Computed values

DFT (PBE) gives rhombohedral MgZnNI [R3m] a formation energy of -0.25 eV/atom.